Relaxed structures from a DFT study of the reaction AsH2* → AsH* + H* (decomposition of an adsorbed fragment; the group's H moves to a surface P atom that is three or more bonds from its site) at two bonded surface atoms (In-AsH2 and P-H) on otherwise clean InP(110)

They can include metastable forms and reference structures, such as a clean host or a free molecule. Learned potentials proposed many of the starting structures, and made any amorphous part.

A slab (AsH15In30P30), relaxed in r2SCAN+rVV10 with the first 24 atoms held:
76
Lattice="12.4857 0 0 0 11.7716 0 0 0 25" pbc="T T F"
H 0 1.01 6
H 4.162 1.01 6
H 8.324 1.01 6
H 0 6.896 6
H 4.162 6.896 6
H 8.324 6.896 6
H 2.081 3.589 6.261
H 6.243 3.589 6.261
H 10.405 3.589 6.261
H 2.081 9.475 6.261
H 6.243 9.475 6.261
H 10.405 9.475 6.261
In 0 0 7.429
In 4.162 0 7.429
In 8.324 0 7.429
P 2.081 4.414 7.429
P 6.243 4.414 7.429
P 10.405 4.414 7.429
In 0 5.886 7.429
In 4.162 5.886 7.429
In 8.324 5.886 7.429
P 2.081 10.3 7.429
P 6.243 10.3 7.429
P 10.405 10.3 7.429
P 0.002 1.387 9.537
P 4.164 1.384 9.539
P 8.322 1.398 9.525
In 2.085 2.859 9.465
In 6.239 2.869 9.48
In 10.407 2.863 9.477
P 0.002 7.288 9.525
P 4.163 7.265 9.543
P 8.321 7.273 9.536
In 6.235 8.749 9.478
In 2.095 8.752 9.48
In 10.398 8.752 9.478
P 2.086 4.322 11.558
P 6.244 4.301 11.592
P 10.403 4.304 11.591
In 4.179 5.796 11.617
In 8.32 5.787 11.587
In 12.478 5.788 11.556
P 2.086 10.183 11.602
P 6.253 10.19 11.589
P 10.392 10.202 11.584
In 0.002 11.663 11.58
In 4.17 11.667 11.589
In 8.317 11.696 11.576
In 2.103 2.819 13.626
P 12.483 7.317 13.618
P 4.182 1.375 13.69
P 8.292 1.418 13.658
P 12.483 1.391 13.668
In 10.391 2.854 13.731
P 4.176 7.222 13.703
P 8.316 7.26 13.684
In 6.219 8.739 13.728
In 10.377 8.762 13.724
In 6.212 2.937 13.782
In 2.137 8.735 13.751
In 12.317 5.475 15.283
In 0.002 11.248 15.303
In 4.172 11.236 15.346
In 8.32 11.285 15.296
In 8.297 5.373 15.361
P 2.135 4.464 15.604
In 4.38 5.869 15.891
P 6.241 4.135 16.013
P 10.386 4.114 15.99
P 2.073 10.015 15.979
P 6.267 10.012 15.963
P 10.395 10.034 15.952
H 1.942 3.581 16.697
As 4.119 7.449 17.971
H 2.91 6.644 18.428
H 5.049 6.535 18.762

A slab (AsH15In30P30), relaxed in r2SCAN+rVV10 with the first 24 atoms held:
76
Lattice="12.4857 0 0 0 11.7716 0 0 0 25" pbc="T T F"
H 0 1.01 6
H 4.162 1.01 6
H 8.324 1.01 6
H 0 6.896 6
H 4.162 6.896 6
H 8.324 6.896 6
H 2.081 3.589 6.261
H 6.243 3.589 6.261
H 10.405 3.589 6.261
H 2.081 9.475 6.261
H 6.243 9.475 6.261
H 10.405 9.475 6.261
In 0 0 7.429
In 4.162 0 7.429
In 8.324 0 7.429
P 2.081 4.414 7.429
P 6.243 4.414 7.429
P 10.405 4.414 7.429
In 0 5.886 7.429
In 4.162 5.886 7.429
In 8.324 5.886 7.429
P 2.081 10.3 7.429
P 6.243 10.3 7.429
P 10.405 10.3 7.429
P 4.155 1.394 9.531
P 8.331 1.388 9.535
In 2.059 2.85 9.461
In 6.251 2.85 9.464
In 10.419 2.858 9.477
P 4.159 7.278 9.529
P 8.334 7.277 9.531
P 12.479 7.278 9.533
In 6.248 8.741 9.468
In 2.075 8.755 9.482
In 10.406 8.768 9.489
P 12.483 1.364 9.559
P 2.079 4.331 11.562
P 6.271 4.301 11.567
P 10.399 4.272 11.617
In 4.193 5.761 11.554
In 8.346 5.798 11.584
In 12.452 5.784 11.571
P 2.056 10.2 11.59
P 6.251 10.199 11.565
P 10.402 10.208 11.596
In 4.16 11.654 11.561
In 8.328 11.688 11.599
In 12.464 11.719 11.693
In 2.025 2.718 13.533
P 4.188 1.391 13.64
P 4.17 7.278 13.598
P 12.447 7.317 13.641
P 8.304 1.335 13.722
In 10.437 2.755 13.734
In 6.264 2.869 13.698
P 8.362 7.299 13.652
In 2.081 8.757 13.716
In 6.265 8.755 13.691
In 10.428 8.908 13.825
P 0.001 1.26 13.87
In 12.032 5.475 15.242
In 8.237 5.394 15.27
In 4.252 11.271 15.294
In 8.359 11.186 15.412
In 4.496 5.773 15.559
P 1.948 10.363 15.702
P 1.682 4.186 15.755
P 6.23 4.076 15.966
P 10.206 4.055 15.998
P 6.226 9.953 15.968
P 10.44 10.055 16.045
In 12.241 0.288 16.517
H 1.206 3.161 16.614
H 1.839 6.887 16.675
H 2.342 9.431 16.702
As 2.563 5.706 17.324

A slab (AsH15In30P30), relaxed in r2SCAN+rVV10 with the first 24 atoms held:
76
Lattice="12.4857 0 0 0 11.7716 0 0 0 25" pbc="T T F"
H 0 1.01 6
H 4.162 1.01 6
H 8.324 1.01 6
H 0 6.896 6
H 4.162 6.896 6
H 8.324 6.896 6
H 2.081 3.589 6.261
H 6.243 3.589 6.261
H 10.405 3.589 6.261
H 2.081 9.475 6.261
H 6.243 9.475 6.261
H 10.405 9.475 6.261
In 0 0 7.429
In 4.162 0 7.429
In 8.324 0 7.429
P 2.081 4.414 7.429
P 6.243 4.414 7.429
P 10.405 4.414 7.429
In 0 5.886 7.429
In 4.162 5.886 7.429
In 8.324 5.886 7.429
P 2.081 10.3 7.429
P 6.243 10.3 7.429
P 10.405 10.3 7.429
P 4.153 1.394 9.52
P 8.333 1.402 9.514
In 2.07 2.869 9.48
In 6.242 2.864 9.465
In 10.416 2.878 9.495
P 12.482 7.28 9.526
In 2.079 8.74 9.475
In 6.248 8.727 9.451
In 10.402 8.744 9.473
P 0 1.375 9.556
P 4.159 7.267 9.551
P 8.329 7.261 9.552
P 6.248 4.329 11.539
P 6.251 10.2 11.539
In 4.117 11.614 11.513
In 8.37 11.636 11.513
P 10.413 4.335 11.603
P 2.065 4.365 11.56
In 4.174 5.808 11.641
In 12.467 5.836 11.599
P 2.053 10.135 11.627
P 10.427 10.15 11.615
In 0 11.687 11.636
In 8.33 5.814 11.653
P 4.111 1.431 13.505
P 8.374 1.439 13.511
In 6.242 2.862 13.623
In 6.271 8.648 13.579
P 12.47 1.467 13.715
In 2.085 2.947 13.677
P 12.472 7.295 13.716
In 10.373 2.997 13.808
P 8.297 7.146 13.817
P 4.208 7.184 13.79
In 2.141 8.688 13.791
In 10.321 8.692 13.763
In 3.918 11.456 15.235
In 12.474 11.294 15.313
In 8.552 11.474 15.252
In 12.314 5.455 15.436
P 6.233 10.441 15.492
P 2.224 4.576 15.709
P 6.258 3.684 15.908
In 8.071 5.523 15.938
In 4.764 5.722 15.899
P 2.056 10.04 16.014
P 10.411 10.033 15.999
P 10.305 4.172 16.084
H 6.215 9.611 16.639
H 2.041 3.609 16.733
H 6.595 8.135 17.346
As 6.451 6.681 17.759
